First-principles data

compound & case & method & remark & mode-averaged phonon scattering rate at 2 THz due solely to defect-induced mass disorder [ns⁻¹] & mode-averaged phonon scattering rate at 3 THz due solely to defect-induced mass disorder [ns⁻¹] & mode-averaged phonon scattering rate at 4 THz due solely to defect-induced mass disorder [ns⁻¹] & mode-averaged phonon scattering rate at 6 THz due solely to defect-induced mass disorder [ns⁻¹] & mode-averaged phonon scattering rate at 8 THz due solely to defect-induced mass disorder [ns⁻¹] & mode-averaged phonon scattering rate at 12 THz due solely to defect-induced mass disorder [ns⁻¹] \\
\hline
3C-SiC & Ru on the C site (RuC), with 1 × 10²⁰ cm⁻³ of charge-neutral defects & r2SCAN + T-matrix and Boltzmann transport & this method missed its lab check & 0.82 & 6.2 & 39 & 360 & 92 & 70 \\